formula  space group  theory  cell parameter a [Å]  b [Å]  length of lattice vector c [Å]
Na5VF9  Pmc21  PBE+U  7.005  10.22  5.778